Computed values

formula  space group  system  method  result
CsCl-type iron monosilicide  -  Fe-site Ta (TaFe), 1 in 16  r2SCAN+rVV10  density of states within about 0.4 eV of the Fermi level 0.358 states/eV per atom
Y2Sc2CSb2  I4/mmm  (100) surface, 6.7 Å film  r²SCAN  surface energy 1.1 J/m²